Calculated properties

| Compound | System | Method | Remark | Quadrupole coupling C_Q of ¹⁷O [MHz] |
|---|---|---|---|---|
| amorphous InGaZnO4 generated with a cooling rate of 270 K/ps | O atom (bonded to 1 In and 2 Ga; 3.05 Å from the defect) at an O vacancy holding one H (charge -1; as H on metal; the missing O was bonded to 1 In and 2 Ga; nearest metals Ga at 1.7 Å, Ga at 1.8 Å, In at 2.5 Å, Ga at 3.4 Å and Zn at 3.4 Å) | LAK on r2SCAN geometries | such values missed their lab check; a learned potential made the glass; metals trap two of the electrons, and in HSE06 such forms are almost never as stable as charge +1; includes a lasting rearrangement of the glass | 4.91 |